Computed values

When the reaction B-C + CH3OH → B-OCH3 + H-C of one molecule with one B-C bond in amorphous SiBCN with 8% H (modelled as Si28B24N54C8H10) (at the bond with the lowest transition state found) is calculated with r²SCAN+rVV10 (remark: barely checked against measurements; the glass is a bond-switching model; this glass's gap and easiest reactions may be those of defects; probably about 0.2 eV too low, to judge by coupled cluster on molecules; the molecule may have easier ways to react), the barrier height from the molecule's lowest-energy configuration adjacent to the bond is 1.56 eV.

When the reaction O-H* + SiH3Me → O-SiH2Me* + H2 (first ligand exchange) on α-Al2O3(0001) hydroxylated to 15.3 bridging OH/nm² (simulation box cross-sectional area: 1.37 nm2) is calculated with r²SCAN+rVV10 (remark: this method missed its lab check on barriers; a higher saddle may lie on the way), the energy barrier relative to the adsorbed reactants is 1.30 eV, the barrier height measured from the separated reactants is 0.92 eV, the reverse barrier from the adsorbed products is 1.82 eV and the maximum rise in energy from any state to a later one on the full reaction and desorption profile is 1.30 eV.

When the etch step (*Ge)(*Si)(*SiH)GeH + H2O(g) → (*Si)(*SiH)GeH(OH) + *GeH (H2O breaking the Ge-Ge back bond) on Si0.5Ge0.5(100)-(2×1):H (one H per dimer atom) (Ge site, starting neighbours H 1.54 Å, Si 2.40 Å, Si 2.46 Å, Ge 2.44 Å, the 2.44 Å bond breaks, 1.22 nm² surface cell) is calculated with r²SCAN+rVV10 (remark: this method missed its lab check on barriers; one random arrangement of the alloy), the activation barrier relative to the adsorbed reactants is 1.78 eV, the energy of the transition state with respect to the infinitely separated reactants is 1.52 eV, the reverse barrier is 0.68 eV and the overall energy barrier (largest rise from any state to a later one) is 1.78 eV.

We ran RPBE//r²SCAN+rVV10 on the reaction As(CH3)3(g) → As(CH3)2* + CH3* (dissociative adsorption; As(CH3)2 goes to the P atom and CH3 to the In atom) at two bonded surface atoms (bare In and bare P) on clean InP(110) surface (simulation box cross-sectional area: 1.47 nm2) (remark: r2SCAN+rVV10 missed its lab check on barriers; a higher saddle may lie on the way; a lower path may exist) and found that its energy barrier relative to the adsorbed reactants is 2.51 eV, its barrier height measured from the separated reactants is 2.25 eV and its reverse barrier is 2.26 eV.

We ran r²SCAN+rVV10 on the reaction AsH3(g) + CH3* → AsH2* + CH4(g) (exchange with a surface group; the molecule's H atom bonds to the surface group's C atom, and the rest of the molecule stays on the surface) at a surface Ga atom at the trench's edge on GaAs (001) (beta2(2x4) reconstruction, otherwise clean) (H bonded to a neighbouring As, A = 2.55 nm² per cell) (remark: not checked against measurements) and found that its activation barrier relative to the adsorbed state is 1.19 eV, its ETS − E(separated reactants) is 0.54 eV and its maximum uphill energy along the full pathway through desorption, from any state to any later one is 1.19 eV.

We ran rev-vdW-DF2//r²SCAN+rVV10 on the etch step (*O)SiF3 + CF3(g) → *O• + SiF3(CF3)(g) (CF3• breaking the last Si-O back bond, from the Si side; once the site has reacted with 2 HF) on SiO2(101) (α-cristobalite, 4.9 F/nm²) (simulation box with 1.63 nm² in-plane area) (remark: r2SCAN+rVV10 missed its lab check on barriers; a lower path may exist; semilocal DFT tends to lower or remove radicals' barriers) and found that its activation barrier relative to the adsorbed reactants is 2.17 eV, its energy of the transition state with respect to the infinitely separated reactants is 2.06 eV, its reverse barrier from the adsorbed products is 0.07 eV and its largest forward energy span between any two states of the reaction profile, including desorption is 2.46 eV.

We ran RPBE//r²SCAN+rVV10 on the reaction NH3 → NH2* + H* (dissociative adsorption) on bare Ni(111) surface (slab model with a 0.83 nm² lateral cell) (remark: r2SCAN+rVV10 missed its lab check on barriers) and found that its activation barrier relative to the adsorbed state is 1.47 eV, its ETS − E(separated reactants) is 1.02 eV and its reverse barrier is 1.17 eV.

We ran HSE06-D3(BJ)//r²SCAN+rVV10 on the reaction N-ZrCl(NH2)2* + NH3 → N-Zr(NH2)3* + HCl (co-reactant's ligand exchange; following N-H* + ZrCl4 → N-ZrCl3* + HCl and then N-ZrCl3* + NH3 → N-ZrCl2(NH2)* + HCl and then N-ZrCl2(NH2)* + NH3 → N-ZrCl(NH2)2* + HCl; the grafted Zr is bonded to one N and three NH2 of the surface) on β-Si3N4(0001) with 6.0 NH2 and 6.0 NH per nm² (1.50 nm² cell) (remark: r2SCAN+rVV10 missed its lab check on barriers) and found that its energy barrier relative to the adsorbed reactants is 0.84 eV, its barrier height measured from the separated reactants is 0.35 eV, its Ea,rev from an intermediate is 0.82 eV and its maximum rise in energy from any state to a later one on the full reaction and desorption profile is 2.23 eV.

When the reaction SiH3* → SiH2* + H* (decomposition of an adsorbed fragment; the group's H moves to a surface Ge atom that is three or more bonds from its site, and its Si atom bonds to a surface Ge atom that is two bonds from its site) at the two atoms of one dimer (Ge-SiH3 and Ge-H) on otherwise clean Ge(001) surface in its 2×1 reconstruction under −3.0% in-plane strain (slab model with a 2.41 nm² lateral cell) is calculated with RPBE//r²SCAN+rVV10 (remark: r2SCAN+rVV10 missed its lab check on barriers; a lower path may exist; a state with two lone dangling bonds may have a lower, spin-polarized form), the forward activation energy is 1.68 eV and the reverse barrier is 1.06 eV.

When the ligand transfer F* + TiCl4 → Cl* + TiFCl3, which hands Cl to the added Zr atom (originally bonded to 6 F; already with 1 Cl in place of as many F) on β-ZrF4(100) carrying one extra ZrF4 formula unit (periodic surface cell, 1.54 nm² in area) is calculated with r²SCAN+rVV10 (remark: this method missed its lab check on barriers; a higher saddle may lie on the way; a lower path may exist; the saddle may be that of another motion), the activation barrier relative to the adsorbed state is 0.24 eV, the ETS − E_separated reactants is -0.91 eV, the reverse barrier (from the adsorbed state) is 0.07 eV and the effective activation energy Ea,eff (largest uphill climb from any state to a later one, desorption included) is 1.22 eV.

We ran HSE06-D3(BJ)//r²SCAN+rVV10 on the reaction F* + H* → HF(g) (recombinative desorption) at neighbouring atoms of two dimers in one row (Ge-F and Sn-H) on 2×1-reconstructed Ge(001), otherwise H-terminated (slab model with a 2.56 nm² lateral cell) (remark: r2SCAN+rVV10 missed its lab check on barriers) and found that its forward activation energy is 1.68 eV, its reverse barrier from the adsorbed products is 0.51 eV and its maximum uphill energy along the full pathway through desorption, from any state to any later one is 1.68 eV.

We ran rev-vdW-DF2//r²SCAN+rVV10 on the reaction SiH2Cl* → SiH2* + Cl* (further dissociation; following SiH2Cl2 → SiH2Cl* + Cl*; the grafted Si is bonded to three Ta of the surface) on bare Ta(110) (1.23 nm² cell) (remark: not checked against measurements; its electronic state is in doubt) and found that its forward activation energy is 0.38 eV.

When the ligand transfer F* + PCl3 → Cl* + PFCl2, which hands Cl to a top Li atom (originally bonded to 5 F) on (100) LiF (periodic surface cell, 1.18 nm² in area) is calculated with rev-vdW-DF2//r²SCAN+rVV10 (remark: r2SCAN+rVV10 missed its lab check on barriers; the products lie above the transition state; the saddle covers only part of the step), the activation barrier relative to the adsorbed state is 1.44 eV and the ETS − E_separated reactants is 1.11 eV.

We ran rev-vdW-DF2//r²SCAN+rVV10 on the reaction Sn(NMe2)4 → Sn(NMe2)3* + NMe2* (dissociative adsorption) on bare (101) surface of anatase TiO2 (simulation box cross-sectional area: 1.16 nm2) (remark: r2SCAN+rVV10 missed its lab check on barriers; crowded by its periodic images) and found that its energy barrier relative to the adsorbed reactants is 0.07 eV, its barrier height measured from the separated reactants is -1.99 eV, its reverse barrier is 0.04 eV and its overall energy barrier (largest rise from any state to a subsequent one) is 0.07 eV.

When the reaction H* + H* → H2(g) (recombinative desorption) at neighbouring atoms of two dimers in one row (Ge-H and Ge-H) on otherwise clean Ge(001)-2×1 with one Ga atom at the other end of the first atom's dimer (slab model with a 2.56 nm² lateral cell) is calculated with RPBE//r²SCAN+rVV10 (remark: r2SCAN+rVV10 missed its lab check on barriers), the forward activation energy is 1.35 eV and the reverse barrier from the adsorbed products is 0.54 eV.

When the etch step H2O2(g) → H2O (near the surface, with no covalent bond to it) + O (on the site's own Si and its neighbour Si), with the surface's Si-Si (the named bond) parted (the first reaction of H2O2 near the Si-Si chain bond of (*Si)(*SiH)2Si(OH)) on Si(110) with a monolayer of H (one on each outermost Si atom) (simulation box with 1.25 nm² in-plane area) is calculated with rev-vdW-DF2//r²SCAN+rVV10 (remark: r2SCAN+rVV10 missed its lab check on barriers; a structure isn't fully relaxed; another bond may react more easily), the activation barrier relative to the adsorbed reactants is 0.62 eV, the energy of the transition state with respect to the infinitely separated reactants is 0.25 eV and the reverse barrier is 5.02 eV.